First-principles data

Task: estimate the PBEsol+SOC result for GaVO2 (#166).
Answer: density of states within about 0.2 eV of the Fermi level 0.665 states/eV per atom

Task: estimate the DFT (LDA) result for InZr4N2S (#187) (at the lattice parameters of Zr4InC2S).
Answer: density of states within about 0.2 eV of the Fermi level 0.402 states/eV per atom

Q: What does vdW-DF-cx give for MoNb2TiN4 (#156)?
A: The density of states within about 0.2 eV of the Fermi level is 0.439 states/eV per atom.

Q: What does TM give for TaVSi (#129) (at the lattice parameters of HfTaSi) (remark: doubtful: the cell isn't fully relaxed)?
A: The density of states within about 0.2 eV of the Fermi level is 0.925 states/eV per atom.

Q: What does DFT-PBEsol give for CrNi (#51)?
A: The density of states within about 0.2 eV of the Fermi level is 1.093 states/eV per atom and the mean Fermi velocity is 2.122 10⁵ m/s.

Q: What does DFT-HSE06 give for AlZnY2 (#225)?
A: The density of states within about 0.2 eV of the Fermi level is 0.420 states/eV per atom and the mean Fermi velocity is 5.336 10⁵ m/s.

Task: estimate the rSCAN result for SnSi2 (#74).
Answer: density of states within about 0.2 eV of the Fermi level 0.078 states/eV per atom

Q: What does vdW-DF2 give for ZnHfTi2 (#139) (at the lattice parameters of Ti2NbZn)?
A: The density of states within about 0.2 eV of the Fermi level is 0.927 states/eV per atom and the mean Fermi velocity is 2.167 10⁵ m/s.

Q: What does DFT-r2SCAN give for GaInCu2 (#123) (at the lattice parameters of Ir2InGa)?
A: The density of states within about 0.2 eV of the Fermi level is 0.326 states/eV per atom, the mean Fermi velocity is 10.47 10⁵ m/s, the Drude plasma energy (mean over directions) is 8.945 eV, the Drude plasma energy (in the basal plane) is 8.623 eV, the Drude plasma energy (along c) is 9.557 eV and the resistivity times mean free path, ρλ (mean over directions) is 7.988 10⁻¹⁶ Ω m².

Q: What does DFT-HSE06 give for RuPb2 (I4/mcm) (at 1.5 GPa)?
A: The density of states within about 0.2 eV of the Fermi level is 0.509 states/eV per atom.

Q: What does DFT-r2SCAN give for Ga2Fe2YC (#123) (-3% isotropic strain within the (001) plane)?
A: The density of states within about 0.2 eV of the Fermi level is 0.488 states/eV per atom, the energy relative to the unstrained cell is 33.69 meV/atom and the mean in-plane stress, positive in tension is -13.95 GPa.

Task: estimate the DFT-r2SCAN result for Mg4Co2Fe (#139) (at the lattice parameters of FeCo2Al4).
Answer: density of states within about 0.2 eV of the Fermi level 0.587 states/eV per atom, spin polarisation near the Fermi level -40.09 % and largest spin moment on one atom 2.492 μB